Simulation summary

WCuO₄ [P2₁/c] | r²SCAN | electron density-of-states effective mass: 1.3 m₀ | NC (300 K): 3.7e+19 cm⁻³ | energy offset of the next same-spin conduction band: 0.00 eV | effective hole mass: 6.9 m₀ | density-of-states mass md* for holes: 11 m₀ | effective density of states in the valence band at 300 K: 8.7e+20 cm⁻³